| Crystal | Case | Theory | Remark | Vacuum-level difference ΔE_vac between the two sides (absolute value) [eV] | Ionization potential change ΔI compared with the bare slab (bulk valence band top to vacuum level, both faces averaged) [eV] |
|---|---|---|---|---|---|
| free-standing (100) slab of monoclinic (P21/c) HfO2 with 6 cation layers | each surface carrying 3 added H2O per 27 Å² | HSE06 on r²SCAN+rVV10 geometries | not checked against measurements; some molecules are loosely bound and turn easily; sensitive to the arrangement of H | 1.24 | -0.77 |
| free-standing (011) slab of monoclinic (P21/c) ZrO2 with 8 cation layers | each surface carrying 3 added NH3 per 38 Å² | r²SCAN+rVV10 | not checked against measurements; sensitive to the arrangement of H | 0.00 | -1.86 |